According to DFT-r2SCAN, Cu2HgS3SeSi in Cm has an energy of formation of -0.5 eV per atom.
At the DFT-HSE06 level, a (010)-oriented AgCs2NbS4 surface in Fddd (slab thickness = 14.1 Å) shows an electron affinity of 2.5 eV.